Calculated properties

[transition-state theory on rev-vdW-DF2//r2SCAN+rVV10] α-cristobalite SiO2(101) surface with 4.9 single silanol groups/nm², reaction O-SiH2Me* + H2O → O-SiHMe(OH)* + H2 (co-reactant's ligand exchange; following O-H* + SiH3Me → O-SiH2Me* + H2; the grafted Si is bonded to one O of the surface), 1.63 nm² supercell (remark: r2SCAN+rVV10 missed its lab check on barriers): log10 of the rate of crossing the barrier in s⁻¹ (from the gas at 1 Torr, per free site, 100 °C) = -7.6, log10 of the rate of crossing the barrier in s⁻¹ (from the gas at 1 Torr, per free site, 200 °C) = -6.1, log10 of the rate of crossing the barrier in s⁻¹ (from the gas at 1 Torr, per free site, 300 °C) = -5.1, log10 of the rate of crossing the barrier in s⁻¹ (from the gas at 1 Torr, per free site, 400 °C) = -4.4, log10 of the rate constant of crossing the barrier in s⁻¹ (from the adsorbed state, 100 °C) = -5.2, log10 of the rate constant of crossing the barrier in s⁻¹ (from the adsorbed state, 200 °C) = -2.0